Q: What does PBEsol give for neutral C on the N site (C_N) (site 3 of 3) in C₃N₄Zr₈ [C2/m, No. 12] (30-atom cell, chemical potentials of the pure elements)?
A: The ΔEf is 1.99 eV.

Q: What does r2SCAN+SOC give for ordered Ga₀.₄Al₀.₆ [R3̄m, No. 166]?
A: The DOS within ~0.4 eV of EF is 0.338 states/eV per atom.

Q: What does r2SCAN+rVV10+SOC give for LuPb₂(101) [I4/mmm, No. 139] (14.5 Å slab)?
A: The DOS within ~0.2 eV of EF is 0.712 states/eV per atom.

Task: estimate the HSE06 result for a P dopant on an O site (P_O) (next to 1 Ti) in K₂O₅Ti₂ [C2/m, No. 12] (on 1 of 20 sublattice sites).
Answer: theoretical HOMO-LUMO energy gap ΔEHL 1.579 eV, total spin magnetic moment of the cell 1 μ_B and highest spin moment of any atom 0.453 μ_B

Q: What does PBEsol give for NiV2Se4 [C2/m]?
A: The DOS within ~0.2 eV of EF is 0.784 states/eV per atom.

Q: What does PBEsol give for NiSi₂YZn [I4̄m2, No. 119]?
A: The enthalpy of formation is -0.72 eV atom⁻¹.

Task: estimate the HSE12 result for a sheet of Mo₂Nb₂O₁₁ [R3̄m, No. 166] (number of layers: 2).
Answer: E_vac − E_CBM 6.05 eV

Q: What does HSE06 give for LaTaN2O [Fmmm]?
A: The median of the energy distribution of optical transitions is 6.091 eV.

Q: What does HSEsol give for ordered Si₀.₇₅Ge₀.₂₅C [Cm, No. 8] (remark: doubtful: it includes the strain energy of another functional's geometry)?
A: The E_mix (ref. SiC and GeC, both P63mc) is 9.608 meV per atom.

Q: What does r2SCAN give for B₁₆CaMg₃ [Pm, No. 6]?
A: The average distance from Mg to its 11 nearest neighbors is 2.625 Å and the average distance from Ca to its 11 nearest neighbors is 2.676 Å.

Q: What does HSE12s give for BrF₂NaSn [P2₁/m, No. 11]?
A: The theoretical Eg (direct) is 4.200 eV.

Task: estimate the PBEsol result for the neutral Nb vacancy (V_Nb) in Co₄MoNb [P6̄m2, No. 187] (36-atom supercell).
Answer: DOS within ~0.4 eV of EF 1.490 states/eV per atom, spin polarization near the Fermi level -4.90 %, total spin magnetic moment of the cell 8.984 μ_B and highest spin moment of any atom 0.797 μ_B

Q: What does LDA give for CaO₆PbTi₂ [Amm2, No. 38]?
A: The theoretical maximum gap around the Fermi energy is 2.249 eV and the theoretical HOMO-LUMO energy gap ΔEHL is 2.249 eV.

Task: estimate the r2SCAN result for Rb substituting for K in K2RuF2Cl4 [C2/m] (1 in 8).
Answer: theoretical maximum gap around the Fermi energy 0.736 eV and theoretical HOMO-LUMO energy gap ΔEHL 0.703 eV

Q: What does PBE0@PBE give for monoclinic GaTe [C2/m]?
A: The theoretical Eg (direct) is 2.168 eV.
In experiments on GaTe (C2/m), the band gap is 1.66 eV (layered, 300 K).

Q: What does PBEsol+DMFT give for Hf2TaNbN2 [P4mm]?
A: The highest long-lived on-site d-electron moment in the paramagnetic (PM) phase is 0.104 μ_B, the largest instantaneous d-electron local moment is 1.702 μ_B and the mass enhancement m*/m is 1.037.